formula; symmetry; system; functional; substitution energy [eV]
WC-type niobium(III) nitride; P-6m2; substitutional ruthenium impurity at the niobium site (RuNb), 1/18 substitution; PET-MAD-S 1.6 (machine-learned potential); 3.47